According to PBE+D3(BJ), MgSiPAs in #160 ((0001) biaxial strain, ε = +1.5%) has a V/N of 22.6 Å^3/atom. At the PET-MAD-S 1.6 (machine-learned potential) level, HfMoCN in P3m1 shows a V/N of 10.8 Å^3/atom. At the DFT (LDA) level, ScAlN2 in P4/mmm (-1.6% biaxial strain in the (110) plane) shows a V/N of 9.5 Å^3/atom. According to DFT-PBE, Ga₂AlN₃ in #156 ((0001) biaxial strain, ε = +3%) has a V/N of 12.0 Å^3/atom.